DFT results

CsAgBr2, (100)-oriented slab, thickness ~10 Å, Cu replacing the outermost Ag atoms / HSEsol / electron affinity χ: 2.50 eV
orthorhombic MgZn2S2Se(010) slab (Imm2), t_film = 11.8 Å / SOGGA / electron affinity χ: 3.72 eV
monoclinic Cs2SnZn2Te4(010) slab (C2/m), t_film = 6.7 Å / N12-SX / electron affinity χ: 1.34 eV
monoclinic ordered Sb2S1.5Te1.5 (P2/m), two-dimensional (2D) nanosheet, layer number N = 1 / DFT (LDA) / electron affinity χ: 5.11 eV
orthorhombic CdHg2S3(100) slab (Cmc21), t_film = 12.4 Å / MS1 / electron affinity χ: 3.93 eV
KCN (Cc), (010) surface, 6.5 Å film / DFT-HSE06 / electron affinity χ: 0.54 eV
cubic cadmium polonide(110) slab (F-43m), t_film = 11.8 Å / TASK / electron affinity χ: 3.64 eV
UO2F2, sheet / HISS / electron affinity χ: 4.87 eV
SnSiGe2 (P-3m1), (10-10) surface, 7.1 Å film, hydrogen-capped / DFT-PBEsol / electron affinity χ: 3.85 eV
SrPdF6 (R-3m), (11-20) surface, 7.3 Å film / TASK / electron affinity χ: 6.21 eV
Cu2FeAlO4 (P-3m1), (10-10) surface, 4.9 Å film / r2SCAN+rVV10 / electron affinity χ: 4.55 eV
ordered HfPtS1.5Se2.5, Te_S center (site 1 of 3) in a sheet, sublattice concentration 1/9 / DFT-HSE06 / electron affinity χ: 4.75 eV